{"formula": "Ge(100)-(2×1):Cl with one Cl on each dimer atom", "case": "etch step (*Ge)2GeCl2 + HCl(g) → (*Ge)GeCl3 + *GeH (HCl breaking the Ge-Ge back bond; once the site has reacted with 1 Cl2), A = 1.28 nm² per surface cell", "xc": "r²SCAN+rVV10", "remark": "includes the strain of a crowded layer", "equilibrium length of the newly formed Ge-Cl bond in the optimized product structure [angstrom]": 2.15, "equilibrium length of the newly formed Ge-H bond in the optimized product structure [angstrom]": 1.53}